| Crystal | Functional | Remark | Log10 of the reaction probability per collision (100 °C, high-pressure limit) | Log10 of the reaction probability per collision (200 °C, high-pressure limit) | Log10 of the reaction probability per collision (300 °C, high-pressure limit) | Log10 of the reaction probability per collision (400 °C, high-pressure limit) |
|---|---|---|---|---|---|---|
| vapor-phase oxidative addition (OA) step RhH(CO)₃ + N₂H₄ → RhH(NH₂)₂(CO)₃ | transition-state theory with Eckart tunneling on ωB97M-V//ωB97X-D3(BJ) | this method missed its lab check on rates; spin-contaminated; may be far slower at low pressure | -34.7 | -28.1 | -23.8 | -20.8 |
| gas-phase reaction SnHCl₃ + H₂ → SnH₂Cl₂ + HCl | transition-state theory with Eckart tunneling on ωB97M-V//ωB97X-D3(BJ) | this method missed its lab check on rates | -28.8 | -23.4 | -19.8 | -17.2 |
| gas-phase oxidative addition Rh(EtCp)(CO) + CH4 → RhH(EtCp)(CH3)(CO) | transition-state theory with Eckart tunneling on ωB97M-V//ωB97X-D3(BJ) | this method missed its lab check on rates; overstated, as the saddle lies below the reactants; may be far slower at low pressure | -1.3 | -1.9 | -2.2 | -2.5 |
| gas-phase protolysis Ru(C2H5)Cp(CO)2 + H2O2 → Ru(OOH)Cp(CO)2 + C2H6 | transition-state theory with Eckart tunneling on ωB97M-V//ωB97X-D3(BJ) | this method missed its lab check on rates | -26.6 | -22.2 | -19.2 | -17.0 |